RuFe<sub>2</sub> in Fmmm, (001) surface plane, film thickness 18.7 Å; DFT-PBE; surface formation energy 2.51 J m⁻²
TaNbAsP in Imm2, (010) surface, 6.8 Å film; PET-OMAD-S (machine-learned potential); surface formation energy 2.55 J m⁻²